At the rVV10 level, Zn3Sb6Se2S (Cm) (remark: doubtful: it relaxed to a cell whose proportions differ from the given one's by over 8%) shows an atomic volume of 29.5 A^3/atom. At the DFT-HSE06 level, TaW3Mo4 (Pmmm) shows a ΔEf of -0.09 eV/atom. According to DFT-HSE06, intermetallic BaNa2Mg (Fm-3m) (on the lattice of BaCa2Mg) has an electronic DOS in a window of about ±0.2 eV centered on the Fermi energy of 0.797 states/eV per atom and an average Fermi velocity of 4.799 10⁵ m/s. At the vdW-DF-cx level, ZnPb2SeS2 (C2/c) shows a harmonic mean of the directional hole effective masses of 0.374 m₀. According to HSEsol, intermetallic ScSn2 (Cmcm) has an electronic DOS in a window of about ±0.2 eV centered on the Fermi energy of 0.374 states/eV per atom, a GH of 47.80 GPa, a Hill-averaged Young's modulus of 118.4 GPa, a Poisson's ratio νH in the Hill approximation of 0.238, a longitudinal sound velocity vl (polycrystalline) of 4.498 km s⁻¹ and a polycrystalline transverse sound velocity of 2.637 km s⁻¹. According to DFT-r2SCAN, K2NaH2F (Cm) (+1.2% biaxial strain in the (001) plane) (remark: without LO-TO splitting) has a highest phonon wavenumber at q = 0 (without LO–TO splitting) of 908 cm-1. At the PET-MAD-S 1.6 (machine-learned potential) level, In3PAs2 (P63mc) shows a compression modulus of 59 GPa. At the DFT-r2SCAN level, sodium platinum silver germanide (NaPtAgGe2) (I-4m2) shows a lowest optical phonon frequency at Γ (imaginary shown as negative) of 47.71 cm-1. At the DFT-r2SCAN level, Al3In2P2Sb3 (R3m) shows a ΔEf of -0.30 eV/atom. According to DFT-r2SCAN, cadmium silver aluminum telluride (Cd2AgAlTe4) (I-42m) has a ΔEf of -0.50 eV/atom. According to DFT-HSE06, GaCuKBO4 (I-4) (remark: without LO-TO splitting) has a highest phonon wavenumber at q = 0 (without LO–TO splitting) of 877 cm-1. At the DFT-HSE06 level, Pt9Al2Ga (P-3m1) shows an atomic volume of 14.7 A^3/atom.